Simulation summary

| Crystal | Case | Functional | Remark | Result |
|---|---|---|---|---|
| clean tungsten (110) surface | reaction Ru(tmm)(CO)3 → C7H5O3Ru* + H* (by C-H scission; Ru(tmm)(CO)3 = tricarbonyl(trimethylenemethane)ruthenium) at a full inhibitor layer of butanal (bound by butanal → C4H7O* + ½ H2; 4.0 per nm²), less one molecule per cell,, 1.48 nm² cell | r2SCAN+rVV10 | the inhibitors move aside, over an unknown barrier | atoms-in-molecules (AIM) charge of the reacting C atom at the transition state -0.58 e; atoms-in-molecules (AIM) charge of the reacting H atom at the transition state -0.13 e |
| clean ruthenium (0001) surface | reaction C2H5O* → C2H4O + H* at a full inhibitor layer of ethanol (bound by EtOH → C2H5O* + ½ H2; 5.7 per nm²), 1.57 nm² cell | r2SCAN+rVV10 | - | atoms-in-molecules (AIM) charge of the reacting C atom at the transition state 0.46 e; atoms-in-molecules (AIM) charge of the reacting O atom at the transition state -1.07 e; atoms-in-molecules (AIM) charge of the reacting H atom at the transition state -0.06 e |
| bare Cu(111) | reaction [C4H9N]H* + RuO4 → [C4H9N]ORuO2(OH)* at a full inhibitor layer of butylamine (bound by BuNH2 → C4H10N* + ½ H2; 6.1 per nm²), 1.48 nm² cell | r2SCAN+rVV10 | an unconfirmed saddle | atoms-in-molecules (AIM) charge of the reacting C atom at the transition state -0.08 e; atoms-in-molecules (AIM) charge of the reacting H atom at the transition state 0.45 e |